ωB97M-V/C-PCM//B3LYP-D4 with no outer waters predicts that the aqueous half-reaction [CrO2Cl2(H2O)2] + 3 H⁺ + 3 e⁻ ⇌ [CrCl2(OH)(H2O)3] (remark: the same calculation in ωB97M-V/SMD missed its lab check) has a standard electrode potential relative to the standard hydrogen electrode (SHE) of 1.76 V. optB88-vdW//rev-vdW-DF2 gives NO_ads → N_ads + O_ads on O-precovered Ir(111), with 9.7 × 10^14 O atoms/cm² already on the surface (A = 1.03 nm²) (remark: the same calculation in rev-vdW-DF2 missed its lab check on clean surfaces' barriers; the barrier may be too high, as the path starts above the reactants' lowest state; the layer rearranges into a higher form than its reference, and a lower one may exist; the search may have missed a lower arrangement of the layer) a transition-state destabilization relative to the clean surface, both energies referenced to the gas (positive = less stable) of 1.82 eV. r²SCAN ΔSCF predicts that a defect pair of C on the O site and F on the O site in c-indium oxide (charge -1, atom: F with 4 In at 2.20 to 2.66 Å and 2 O at 2.62 to 2.73 Å, part of the defect) (remark: such values missed their lab check, which had only other elements) has a F 1s XPS chemical shift vs. F on the O site (q = +1) of -1.23 eV, an initial-state term of ΔE$_B$(F 1s) (reference: F on the O site, defect charge +1) of -1.19 eV and a final-state screening term in ΔE$_B$(F 1s) relative to F_O(q = +1) of -0.04 eV. GGA-PBEsol predicts that Sn_W at the 1/2⟨111⟩ edge dislocation in tungsten (Im$\bar{3}$m, No. 229) (b = 1/2⟨111⟩, ξ ∥ ⟨112⟩, (110) glide plane, defect repeated periodically every 7.7 Å along the line) (remark: the same calculation in r2SCAN missed its lab check) has a dislocation binding energy E$_b$ (E$_b$ > 0 means attraction) of 1.61 eV. r²SCAN gives an In atom (bonded to 5 O; 3.28 Å from the defect) at an O vacancy (charge +2; the missing O was bonded to 1 Ga and 2 Zn; nearest metals Ga at 2.0 Å, Zn at 2.1 Å, Zn at 2.7 Å, Ga at 3.1 Å and Ga at 3.1 Å) in amorphous InGaZnO4 (cooled at 3 K/ps) (remark: such values missed their lab check, which had only other elements; a learned potential made the glass; the structure isn't a minimum in HSE06; includes a lasting rearrangement of the glass) a ¹¹⁵In quadrupolar coupling constant C_Q of 413 MHz and a η$_Q$ of 0.62. LAK on r²SCAN geometries predicts that an O atom (bonded to 2 In and 1 Ga; 3.08 Å from the defect) at an O vacancy holding one H (charge -1; as H on metal; the missing O was bonded to 2 In, 1 Ga and 1 Zn; nearest metals In at 2.1 Å, Zn at 2.1 Å, Ga at 2.1 Å, In at 2.2 Å and Zn at 3.3 Å) in amorphous 2:1:3 indium-gallium-zinc oxide (remark: such values missed their lab check; a learned potential made the glass; metals trap two of the electrons, and in HSE06 such forms are almost never as stable as charge +1; includes a lasting rearrangement of the glass) has an electric quadrupole coupling constant C_Q of the O-17 nucleus of 5.17 MHz. B2GP-PLYP-D3(BJ)//ωB97X-D3(BJ) predicts that the gas-phase dissociation GeHF2Cl → GeF2Cl + H (remark: not checked against measurements) has a BDE(0 K) of 3.46 eV. RPBE at r²SCAN's lattice predicts that a defect pair of C on the O site and Lu on the Hf site in monoclinic hafnium oxide (P2$_1$/c, No. 14) (net charge +2, oxygen site of coordination number 3, defect symmetry C1) has a minimum C-O bond distance at the defect site of 1.380 angstrom. HSE06-D3(BJ)//r²SCAN+rVV10 gives pyridine adsorbed on a-SiO$_2$ slab with 4.1 surface OH per nm² (supercell area of 1.45 nm²) (remark: not checked against measurements; one patch of a glass that a learned potential made; the slab has a lower form) a molecular adsorption energy (negative if bound) of -1.28 eV. HSE gives a N vacancy defect in sinoite (disilicon dinitride oxide) (charge +2, spin 1/2, about C1 symmetry, nucleus: Si with 1 O at 1.59 Å and 2 N at 1.68 to 1.69 Å, 3.09 Å from the atom with the most spin) (remark: this charge is never the stable one; the isotropic part lacks core polarization) an isotropic hyperfine interaction with the ²⁹Si nucleus of -138 MHz and a silicon-29 dipolar hyperfine coupling constant (A∥ − A$_{iso}$)/2 of -19.6 MHz. PBEsol ΔSCF on r²SCAN+rVV10 geometries gives a surface Mo atom (bonded to O and 10 Mo, and to O of the adsorbate; 1.1 Å below the adsorbate-free surface's top heavy atom) beside intact adsorbed tBuCOOH on half-monolayer (2×1) phase of O in triply coordinated sites on Mo(110) (surface coverage 0.89 nm⁻²) (remark: its lab check passed, but had no case like this) an E$_B$(Mo 3d5/2) (E$_F$ = 0, calibrated to one experimental line) of 228.15 eV and a Mo 3d5/2 BE shift from the substrate signal of 0.26 eV. CCSD(T)//ωB97X-D3(BJ) predicts that F-atom loss on electron ionization of gaseous GeF$_2$Cl$_2$ (products: GeFCl$_2$⁺ + F + 2 e⁻) (remark: not checked against measurements) has a thermodynamic threshold (T = 0 K) of 14.13 eV.